Within r²SCAN, Ba3Sr3Lu2Ir2O12 (R32, #155) is found to have a volume of 15.2 Å³/atom. Within r2SCAN+rVV10, Ir4Si3As2Te3 (P1) is found to have a volume of 18.8 Å³/atom. the lanthanum cobalt telluride La8CoTe7 (Fm-3m, #225) was studied in r2SCAN+rVV10, where its volume equals 33.3 Å³/atom. the yttrium iridium germanide Y3IrGe2 (Pnma, #62) was studied in r²SCAN, where its volume equals 23.2 Å³/atom. Dy5Lu3Ir2In2 intermetallic (F-43m, #216) was studied in r²SCAN, where its volume equals 25.6 Å³/atom. Within r²SCAN, the yttrium cobalt silicide YCo2Si4 (R-3m, #166) is found to have a volume of 14.4 Å³/atom. Li3Ge (Fm-3m) was studied in r²SCAN, where its volume equals 14.9 Å³/atom. the europium rhodium gallium germanide EuRhGaGe (Pnma, #62) was studied in r²SCAN, where its volume equals 19.8 Å³/atom. Within r²SCAN, Mg2Sc2Zr6C3N7 (P-3m1) is found to have a volume of 12.5 Å³/atom. Within r²SCAN, Y2NS (R-3m) is found to have a volume of 17.7 Å³/atom. Cr4SeS3 (I4/mmm, #139) was studied in r2SCAN+rVV10, where its volume equals 16.6 Å³/atom. Within HSEsol, Ca2AcPI4 (P3m1) is found to have a volume of 38.4 Å³/atom.